Simulation summary

| Formula | Space group | Method | Result |
|---|---|---|---|
| hexagonal BaTiS3 | P63/mmc | r²SCAN | mean Ba Bader volume 26.6 Å³; mean Ti Bader volume 8.6 Å³; mean S Bader volume 27.0 Å³ |
| Au2MnPd3 | Cmmm | r²SCAN | mean Mn Bader volume 11.0 Å³; mean Pd Bader volume 16.0 Å³; mean Au Bader volume 17.7 Å³ |
| ClCs2F6Re | C2/m | r²SCAN | mean Cs Bader volume 36.8 Å³; mean Re Bader volume 10.1 Å³; mean Cl Bader volume 40.2 Å³; mean F Bader volume 16.1 Å³ |
| Ag5Ca6Zn | Cmmm | r²SCAN | mean Ca Bader volume 15.2 Å³; mean Ag Bader volume 35.1 Å³; mean Zn Bader volume 32.8 Å³ |
| MgPdSrZn | R3m | r²SCAN | mean Sr Bader volume 22.7 Å³; mean Mg Bader volume 8.8 Å³; mean Pd Bader volume 37.5 Å³; mean Zn Bader volume 28.9 Å³ |
| Y2MgSi2 | P4/mbm | r²SCAN | mean Y Bader volume 17.1 Å³; mean Mg Bader volume 12.6 Å³; mean Si Bader volume 31.0 Å³ |
| Ag4AuBi | Pmma | r²SCAN | mean Ag Bader volume 18.4 Å³; mean Au Bader volume 21.6 Å³; mean Bi Bader volume 26.7 Å³ |
| CoCu4S4 | I-42m | r²SCAN | mean Cu Bader volume 12.7 Å³; mean Co Bader volume 10.6 Å³; mean S Bader volume 21.5 Å³ |
| Al4FeGe2Y2 | I4/mmm | r²SCAN | mean Y Bader volume 16.3 Å³; mean Fe Bader volume 31.6 Å³; mean Al Bader volume 10.1 Å³; mean Ge Bader volume 31.2 Å³ |
| Sr2CuAu | P21/m | r²SCAN | mean Sr Bader volume 22.5 Å³; mean Cu Bader volume 31.1 Å³; mean Au Bader volume 39.3 Å³ |
| Ca4N12P6S | I-43m | r²SCAN | mean Ca Bader volume 13.3 Å³; mean P Bader volume 3.4 Å³; mean N Bader volume 17.3 Å³; mean S Bader volume 44.2 Å³ |
| Cl8MgPbSn2 | P2/m | r2SCAN+rVV10 | mean Pb Bader volume 24.6 Å³; mean Mg Bader volume 5.7 Å³; mean Sn Bader volume 22.2 Å³; mean Cl Bader volume 32.3 Å³ |